Task: estimate the PBEsol + Landauer transport result for B at the Σ3 (112)[1-10] symmetric tilt grain boundary in fcc Ir (interstitial, 2.76 solute atoms per nm²) (remark: the same calculation in r2SCAN missed its lab check on pure metals' clean boundaries; may not be converged).
Answer: specific resistance added to the clean boundary's -0.050 fΩ m², specific resistance 0.513 fΩ m², mean electron reflection probability 50.8 % and Landauer conductance per area 0.9899 ×10¹⁵ S/m²